DFT results

According to r2SCAN-D4//PBE0-D3(BJ), the gas-phase reaction SnMe3(NSi2H6) → SnMe3 + NSi2H6 (NSi2H6: disilylamido) (remark: not checked against measurements) has a DH_298 (bond dissociation enthalpy) of 339.0 kJ/mol.